DFT results

Crystal	Symmetry	Method	E_f [eV atom⁻¹]
TiCuAl3	P4/mmm	DFT (r2SCAN)	-0.38
Au₂RhHf	Pmmn	DFT (r2SCAN)	-0.62
Bi₂Cs₃Br₉ perovskite	-	r2SCAN+rVV10	-1.42
RhThSi₃	I4mm	DFT (r2SCAN)	-0.83
Pd₅Rb	P6/mmm	DFT-PBE	0.11
Tb2SnI2	R-3m	vdW-DF3-opt2	-1.14
Pd4InSb3	Imm2	r2SCAN+rVV10	-0.48
half-Heusler AuLiSb	-	DFT (r2SCAN)	-0.50